the reaction Rh(CH2CHCH2)3* + O* → Rh(CH2CHCH2)2(CH2CHCH)* + OH* on Rh(100) by optB88-vdW//rev-vdW-DF2 (remark: the same calculation in rev-vdW-DF2 missed its lab check; a bond is so stretched that an adsorbate may be little more than its pieces; the barrier may be far too high, as the path may not begin at the reactant's lowest pose) → ΔE‡ from the separately adsorbed reactants 0.90 eV